Within DFT-r2SCAN, an O atom (bonded to 1 In, 1 Ga and 2 Zn; 3.88 Å from the defect) at interstitial H (charge -1; as H on metal; nearest metals In at 1.9 Å, In at 2.2 Å, In at 2.7 Å, In at 2.8 Å and Ga at 2.9 Å) in a-In–Ga–Zn–O with cation ratio In:Ga:Zn = 3:2:1 (remark: such values missed their lab check; a learned potential made the glass; usually not the lowest form at this charge) is found to have a quadrupole coupling C_Q of ¹⁷O of 2.63 MHz and a field-gradient asymmetry η of 0.84. Within DFT-r2SCAN, an O atom (bonded to 3 Ga; 3.68 Å from the defect) at an O vacancy with one H 3.0 Å away (charge -1; as H on metal; the missing O was bonded to 3 Ga; the metals nearest to the vacant site are Ga at 1.0 Å, Ga at 1.8 Å, Ga at 2.5 Å, Ga at 3.0 Å and Ga at 3.2 Å) in amorphous Ga$_{2}$O$_{3}$ (a-Ga$_{2}$O$_{3}$) (remark: such values missed their lab check; a learned potential made the glass; metals trap two of the electrons; includes a lasting rearrangement of the glass; the sign means little, as η is near 1) is found to have a quadrupole coupling C_Q of ¹⁷O of 4.29 MHz and a field-gradient asymmetry η of 0.98. An O atom (bonded to 2 Ga and 2 Zn at 1.86 to 2.16 Å) in amorphous Ga-Zn oxide (Ga:Zn = 5:1) (defect-free, quenched sample 8) was studied in DFT-r2SCAN (remark: such values missed their lab check; a learned potential made the glass), where its quadrupole coupling C_Q of ¹⁷O equals 2.56 MHz and its field-gradient asymmetry η equals 0.60. An O atom (bonded to 1 In and 2 Ga at 1.84 to 2.26 Å) in indium gallium oxide (amorphous, 2 In per 1 Ga) (no defects, quench #5) was studied in HSE06 on r2SCAN geometries (remark: such values missed their lab check; a learned potential made the glass), where its quadrupole coupling C_Q of ¹⁷O equals 4.38 MHz. An O atom (bonded to 1 In and 3 Zn at 1.95 to 2.08 Å) (the higher in coupling of 2 such) in indium zinc oxide (amorphous, 1 In per 3 Zn) (no defects, quench #5) was studied in DFT-r2SCAN (remark: such values missed their lab check; a learned potential made the glass), where its quadrupole coupling C_Q of ¹⁷O equals 2.13 MHz and its field-gradient asymmetry η equals 0.60. An O atom (bonded to 3 In; 3.19 Å from the defect) at interstitial H (charge +1; as a hydroxyl; nearest metals In at 2.5 Å, In at 2.5 Å, Ga at 2.5 Å, Ga at 2.5 Å and In at 2.9 Å) in amorphous In-Ga-Zn oxide (In:Ga:Zn = 2:1:1) was studied in LAK on r2SCAN geometries (remark: such values missed their lab check; a learned potential made the glass), where its quadrupole coupling C_Q of ¹⁷O equals 5.24 MHz. Within DFT-r2SCAN, an O atom (bonded to 2 In and 2 Zn; 3.58 Å from the defect) at an O vacancy holding two H (charge 0; as two H on metals; the missing O was bonded to 1 In and 3 Zn; nearest metals Zn at 1.8 Å, In at 1.8 Å, Zn at 2.2 Å, Zn at 2.7 Å and In at 3.2 Å) in indium zinc oxide (amorphous, 1 In per 2 Zn) (remark: such values missed their lab check; a learned potential made the glass) is found to have a quadrupole coupling C_Q of ¹⁷O of -3.20 MHz and a field-gradient asymmetry η of 0.26. Within HSE06 on r2SCAN geometries, an O atom (bonded to 2 In and 2 Zn at 2.00 to 2.09 Å) in indium zinc oxide (amorphous, 2 In per 1 Zn) (no defects, quench #7) (remark: such values missed their lab check; a learned potential made the glass) is found to have a quadrupole coupling C_Q of ¹⁷O of -2.27 MHz. An O atom (neighbours Ga at 1.88 Å (which has 4 O), In at 2.06 Å (4 O), In at 2.23 Å (6 O); 1.68 Å from the defect) at an O vacancy (charge +2; the missing O was bonded to 1 In, 1 Ga and 1 Zn; nearest metals Ga at 1.9 Å, Zn at 2.0 Å, In at 2.6 Å, Ga at 3.3 Å and Ga at 3.3 Å) in a-In–Ga–Zn–O with cation ratio In:Ga:Zn = 2:1:2 was studied in LAK on r2SCAN geometries (remark: such values missed their lab check; a learned potential made the glass; includes a lasting rearrangement of the glass), where its quadrupole coupling C_Q of ¹⁷O equals 4.40 MHz and its field-gradient asymmetry η equals 0.22. Within DFT-r2SCAN, an O atom (bonded to 3 In; 2.86 Å from the defect) at two interstitial H from a split H2 (charge 0; as one H on metal and a hydroxyl; the metals nearest to either H are In at 1.8 Å, Zn at 2.3 Å, Zn at 2.4 Å, In at 2.8 Å and In at 2.8 Å) in amorphous In-Zn oxide (In:Zn = 5:1) (remark: such values missed their lab check; a learned potential made the glass) is found to have a quadrupole coupling C_Q of ¹⁷O of 4.44 MHz and a field-gradient asymmetry η of 0.47. Within LAK on r2SCAN geometries, an O atom (bonded to 2 In and 2 Zn; to 1 In and 3 Zn without the defect; 2.34 Å from the defect) at an O vacancy (charge +2; the missing O was bonded to 2 In and 2 Zn; nearest metals Zn at 2.1 Å, In at 2.2 Å, In at 2.3 Å, Zn at 2.5 Å and Ga at 2.7 Å) in amorphous InGaZnO$_{4}$ cooled from the melt at 3 K/ps (remark: such values missed their lab check; a learned potential made the glass; includes a lasting rearrangement of the glass) is found to have a quadrupole coupling C_Q of ¹⁷O of 1.69 MHz. An O atom (bonded to 3 Ga at 1.88 to 1.95 Å) in amorphous In-Ga oxide (In:Ga = 1:5) (defect-free, quenched sample 6) was studied in DFT-r2SCAN (remark: such values missed their lab check; a learned potential made the glass), where its quadrupole coupling C_Q of ¹⁷O equals 6.08 MHz and its field-gradient asymmetry η equals 0.12. Within LAK on r2SCAN geometries, an O atom (bonded to 2 In and 1 Zn; 3.83 Å from the defect) at an O vacancy holding one H (charge +1; as H on metal; the missing O was bonded to 3 In; nearest metals In at 2.1 Å, In at 2.2 Å, In at 2.6 Å, Ga at 2.7 Å and Ga at 3.2 Å) in a-In–Ga–Zn–O with cation ratio In:Ga:Zn = 2:1:3 (remark: such values missed their lab check; a learned potential made the glass) is found to have a quadrupole coupling C_Q of ¹⁷O of 4.22 MHz. An O atom (bonded to 3 Ga; 2.22 Å from the defect) at an O vacancy with one H 2.6 Å away (charge -1; as H on metal; the missing O was bonded to 3 Ga; the metals nearest to the vacant site are Ga at 1.4 Å, Ga at 1.6 Å, Ga at 2.2 Å, Ga at 3.4 Å and Zn at 3.4 Å) in gallium zinc oxide (amorphous, 2 Ga per 1 Zn) was studied in DFT-r2SCAN (remark: such values missed their lab check; a learned potential made the glass; metals trap two of the electrons), where its quadrupole coupling C_Q of ¹⁷O equals 6.18 MHz and its field-gradient asymmetry η equals 0.49. Within DFT-r2SCAN, an O atom (bonded to 3 In; 3.30 Å from the defect) at an O vacancy with one H 2.0 Å away (charge -1; as H on metal; the missing O was bonded to 3 In and 1 Zn; the metals nearest to the vacant site are Zn at 1.5 Å, In at 2.0 Å, In at 2.3 Å, In at 2.8 Å and In at 3.0 Å) in indium zinc oxide (amorphous, 1 In per 1 Zn) (remark: such values missed their lab check; a learned potential made the glass; it may ionize in a larger cell; metals trap two of the electrons, and in HSE06 such forms are almost never as stable as charge +1) is found to have a quadrupole coupling C_Q of ¹⁷O of 5.79 MHz and a field-gradient asymmetry η of 0.45. Within DFT-r2SCAN, an O atom (bonded to 1 In and 2 Ga; 3.37 Å from the defect) at interstitial H (charge +1; as a hydroxyl; nearest metals Ga at 2.6 Å, Ga at 2.6 Å, In at 2.7 Å, Zn at 2.8 Å and Ga at 2.8 Å) in a-In–Ga–Zn–O with cation ratio In:Ga:Zn = 2:3:1 (remark: such values missed their lab check; a learned potential made the glass; includes a lasting rearrangement of the glass) is found to have a quadrupole coupling C_Q of ¹⁷O of 5.14 MHz and a field-gradient asymmetry η of 0.43.